Computed values

HfTa4MoSi4 [P4/m, tetragonal]; MACE-MPA-0 (machine-learned potential); bulk modulus: 219 GPa